Computed values

Crystal, Symmetry, Case, Theory, ⁶⁹Ga nuclear quadrupole coupling eQV_zz/h [MHz], Spin density integrated over the atom's Voronoi cell [electrons]
wurtzite GaN, -, "Co interstitial (Co_i), charge +2, spin 3/2, about C3v symmetry, nucleus: Ga with 4 N at 1.84 to 2.09 Å and 1 Co at 2.33 Å, 2.33 Å from the atom with the most spin, mean of 3 alike", DD-PBE0 on HSE06 geometries, -51.0, -0.004
β-Ga2O3, C2/m, "Na on Ga's site, charge -1, spin 1/2, on the Ga site with 6 O at a mean 2.00 Å, about C1 symmetry, nucleus: Ga with 4 O at 1.81 to 1.90 Å, 1.9 Å from the atom with the most spin", DD-PBE0 on HSE06 geometries, 26.7, -0.005
ZnGaInO4, "P2/m, monoclinic", "F–F complex (F_O–F_i), Ga and Zn ordered in rows, charge +1, spin 1/2, on the O site with 2 Ga and 2 Zn at a mean 1.99 Å, about C1 symmetry, nucleus: Ga with 4 O at 1.81 to 1.86 Å, 1.81 Å from the atom with the most spin", DD-PBE0 on HSE06 geometries, 8.67, -0.009